Calculated properties

HSE06 ΔSCF on r2SCAN+rVV10 geometries run on a-Al2O3 (7.2 OH/nm²), surface Al atom (bonded to 5 O, and to N of the adsorbate; 1.9 Å below the adsorbate-free surface's top heavy atom) beside intact adsorbed NH3, coverage = 0.90/nm2 (remark: one small patch, and a learned potential made the glass; the surface is metastable, as it has a lower form) finished: core-level Al 2p3/2 binding-energy shift (relative to the substrate's own line) = 0.65 eV